Task: estimate the r2SCAN+rVV10 result for a vacuum-separated HfO2 (101) slab containing 5 cation planes and constructed from the tetragonal structure (space group P42/nmc) (orientation given for a 3.6 × 3.6 × 5.2 Å bulk cell, each surface carrying 1 adsorbed HCl per 45 Å²) (remark: not checked against measurements).
Answer: separation of cation layers 1 and 2 (layer 1 outermost, mean of the two faces) 2.924 Å and separation of cation layers 2 and 3 (layer 1 outermost, mean of the two faces) 2.935 Å